First-principles data

Si, Au–Si complex (Au_{Si}–Si_{i}), N↑ − N↓ equivalent to 1 μB at q = 0 and 0 μB at q = -1, higher-lying local minimum at q = 0 by DD-r²SCAN (remark: it has rearranged away from the named sites; one charge is never the lowest (negative U); one vibration describes it poorly; such values missed their lab check) => Huang-Rhys parameter for charge state 0, from the relaxed geometry of charge state -1 43, accepting-mode phonon energy ħΩ for charge state 0, along the 0/-1 configuration coordinate 7 meV, Huang-Rhys parameter for charge state -1, from the relaxed geometry of charge state 0 36, accepting-mode phonon energy ħΩ for charge state -1, along the 0/-1 configuration coordinate 11 meV, emission linewidth at 0 K for electron capture by the 0 charge state 0.06 eV
ordered Hf0.5Zr0.5O2 (Pc, monoclinic), Si–vacancy complex (Si_{Hf}–Va_{O}), on the O sublattice with 2 Hf and 1 Zr neighbours, average bond length 2.11 Å, total magnetization 0 μB for q = 0 and 1 μB for q = -1, in a metastable structure at q = 0 by DFT-HSE06 (remark: one vibration describes it poorly; such values missed their lab check) => Huang-Rhys parameter for charge state 0, from the relaxed geometry of charge state -1 22, accepting-mode phonon energy ħΩ for charge state 0, along the 0/-1 configuration coordinate 42 meV, Huang-Rhys parameter for charge state -1, from the relaxed geometry of charge state 0 31, accepting-mode phonon energy ħΩ for charge state -1, along the 0/-1 configuration coordinate 26 meV
α-quartz SiO2 (P3221), C on O's site next to interstitial Li, net spin 1 μB at charge +2 and 2 μB at charge +1, in a metastable form at charge +1 by HISS (remark: one charge is never the lowest (negative U); the pair isn't bound at some charges; one vibration describes it poorly; from an extrapolated curve; such values missed their lab check) => Huang-Rhys parameter for charge state +1, from the relaxed geometry of charge state +2 170
anatase TiO2 (I41/amd), N on O's site, net spin 2 μB at charge +3 and 1 μB at charge +2, in a metastable form at charge +3 by HISS (remark: one charge is never the lowest (negative U); a lower electronic state was found; one vibration describes it poorly; such values missed their lab check) => Huang-Rhys parameter for charge state +3, from the relaxed geometry of charge state +2 61, accepting-mode phonon energy ħΩ for charge state +3, along the +3/+2 configuration coordinate 27 meV, Huang-Rhys parameter for charge state +2, from the relaxed geometry of charge state +3 54, accepting-mode phonon energy ħΩ for charge state +2, along the +3/+2 configuration coordinate 30 meV, emission linewidth at 0 K for electron capture by the +3 charge state 0.49 eV
Al1 N1, interstitial O atom, N↑ − N↓ equivalent to 0 μB at q = 0 and 1 μB at q = -1 by HISS (remark: one charge is never the lowest (negative U); one vibration describes it poorly; from an extrapolated curve; such values missed their lab check) => Huang-Rhys parameter for charge state -1, from the relaxed geometry of charge state 0 91
4H-SiC, F–vacancy complex (F_{C}–Va_{C}), on two quasi-cubic C lattice sites, total spin moment 0 μB in the +1 charge state and 1 μB in the 0 charge state, a metastable rather than ground state in the +1 charge state by DFT-r2SCAN (remark: one vibration describes it poorly; such values missed their lab check) => Huang-Rhys parameter for charge state +1, from the relaxed geometry of charge state 0 18, accepting-mode phonon energy ħΩ for charge state +1, along the +1/0 configuration coordinate 28 meV, Huang-Rhys parameter for charge state 0, from the relaxed geometry of charge state +1 13, accepting-mode phonon energy ħΩ for charge state 0, along the +1/0 configuration coordinate 37 meV, emission linewidth at 0 K for electron capture by the +1 charge state 0.25 eV, emission linewidth at 0 K for hole capture by the 0 charge state 0.31 eV
hexagonal La2O3, O-site C, N↑ − N↓ equivalent to 0 μB at q = +6 and 1 μB at q = +5, higher-lying local minimum at q = +5 by HISS (remark: it has rearranged away from the named sites; one charge is never the lowest (negative U); an unsure charge correction; one vibration describes it poorly; such values missed their lab check) => Huang-Rhys parameter for charge state +6, from the relaxed geometry of charge state +5 54, accepting-mode phonon energy ħΩ for charge state +6, along the +6/+5 configuration coordinate 18 meV, Huang-Rhys parameter for charge state +5, from the relaxed geometry of charge state +6 54, accepting-mode phonon energy ħΩ for charge state +5, along the +6/+5 configuration coordinate 19 meV, emission linewidth at 0 K for electron capture by the +6 charge state 0.39 eV